MACE-MPA-0 (machine-learned potential) run on (101) α-iron disilicide surface, 4.8 Å thick (remark: doubtful) finished: surface energy γ = 1.5 J/m2